Computed values

* OPd₂Zr₄ in Fd3̄m: AM05 (remark: doubtful) density of states within about 0.4 eV of the Fermi energy 0.971 states/eV per atom
* Al₄CuRu in P4/mmm, neutral carbon interstitial, 24-atom supercell: AM05 density of states within about 0.4 eV of the Fermi energy 0.336 states/eV per atom